First-principles data

Within hybrid DFT (HSE06), Na2CdHfSe2Te2 (Fmm2) is found to have an energy of formation of -0.98 eV/atom.